Calculated properties

[LDA] YTeBr (Pmmn), freestanding sheet, 1 layer: calculated electronic band gap = 1.33 eV
[LDA] TaRh2 (Cmmm), (010) surface, 11.9 Å film: calculated electronic band gap = 0.00 eV
[HSE06] ZnLiNaSe₂ (C2/m), (010) surface plane, 8.1 Å film: calculated electronic band gap = 2.74 eV
[SCAN+rVV10] InAlOs₂O₈ (P1̄): calculated electronic band gap = 0.00 eV